Computed values

With PBEsol+DMFT at 600 K, we obtain for CoIBr (space group P3m1, No. 156) (double counting: following, kelvin: 600) a magnetic ions' share of the states at the poorer edge of that gap of 46 %.

Calculations on NbMnBr6 (space group R3, No. 146) (double counting: following, kelvin: 600) with PBEsol+DMFT at 600 K yield a magnetic ions' share of the states at the poorer edge of that gap of 0.0 %.

With PBEsol+DMFT at 600 K, we obtain for TcNiAc2O6 (space group P4/mbm, No. 127) (double counting: following, kelvin: 600) a magnetic ions' share of the states at the poorer edge of that gap of 43 %.

With PBEsol+DMFT at 600 K, we obtain for MnLiS2 (space group C2/m, No. 12) (kelvin: 600) a magnetic ions' share of the states at the poorer edge of that gap of 38 %.

With PBEsol+DMFT at 600 K, we obtain for GaNiLa2O6 (space group P2_1/c, No. 14) (double counting: following, kelvin: 600) a magnetic ions' share of the states at the poorer edge of that gap of 0.0 %.

With PBEsol+DMFT at 600 K, we obtain for low-temperature orthorhombic NiLa2O4 a magnetic ions' share of the states at the poorer edge of that gap of 0.0 %.

With PBEsol+DMFT at 600 K, we obtain for MnScTiO4 (space group C2/c) (double counting: following, kelvin: 600) a magnetic ions' share of the states at the poorer edge of that gap of 81 %.

With PBEsol+DMFT at 600 K, we obtain for MnNa6Te4 (space group P6_3mc, No. 186) (double counting: following, kelvin: 600) a magnetic ions' share of the states at the poorer edge of that gap of 1 %.

Calculations on alpha-manganese selenide (space group Fm-3m, No. 225) (double counting: following, kelvin: 600) with PBEsol+DMFT at 600 K yield a magnetic ions' share of the states at the poorer edge of that gap of 0.0 %.

With PBEsol+DMFT at 600 K, we obtain for Na6FeCl8 (space group Fm-3m) (double counting: following, kelvin: 600) a magnetic ions' share of the states at the poorer edge of that gap of 89 %.

Calculations on K2ZnMn2O7 (space group P-421m) (double counting: following, kelvin: 600) with PBEsol+DMFT at 600 K yield a magnetic ions' share of the states at the poorer edge of that gap of 57 %.

With PBEsol+DMFT at 600 K, we obtain for V2MnAg2SrO8 (space group C2/c, No. 15) a magnetic ions' share of the states at the poorer edge of that gap of 0.0 %.